DFT results

Calculations on Si on Ga's site with added H near the interface of Al2O3 on cation-terminated In0.5Ga0.5As(001) (3.7 Å into the In0.5Ga0.5As from interface 1, the upper cation-terminated (001) face of In0.5Ga0.5As against Al2O3) with DFT (r2SCAN) (remark: one site in one model; the passivant doesn't stay bonded at the defect; includes a wider rearrangement of the stack; the same calculation in HSE06 missed its lab check) yield a trap energy E<sub>T</sub> − E<sub>V</sub> for the +2/0 transition, with respect to the In<sub>0.5</sub>Ga<sub>0.5</sub>As valence band of 0.19 eV.